First-principles data

gaseous GeCl2(thf), name: dichloro(tetrahydrofuran)germanium | ωB97M-V//ωB97X-D3(BJ) | contribution of germanium 4p atomic orbitals to the molecular orbital holding the excess electron in the dissociated anion: 85 % | contribution of chlorine 3p atomic orbitals to the molecular orbital holding the excess electron in the dissociated anion: 12 % | rms radius of the added electron's orbital after fragmentation of the anion: 1.9 Å
gaseous GeH2(PMe3), name: dihydrido(trimethylphosphine)germanium | ωB97M-V//ωB97X-D3(BJ) (remark: the ion is at best metastable) | contribution of germanium 4p atomic orbitals to the molecular orbital holding the excess electron in the dissociated anion: 99 % | rms radius of the added electron's orbital after fragmentation of the anion: 2.0 Å